When an O atom (bonded to 2 In and 2 Zn; 3.40 Å from the defect) at interstitial H (charge +1; as a hydroxyl; nearest metals Zn at 2.4 Å, Ga at 2.5 Å, Ga at 2.5 Å, In at 2.6 Å and In at 3.0 Å) in amorphous InGaZnO4 of low density (5.53 g/cm³) is calculated with LAK on r²SCAN geometries (remark: such values missed their lab check; a learned potential made the glass), the ¹⁷O C_Q is -1.41 MHz.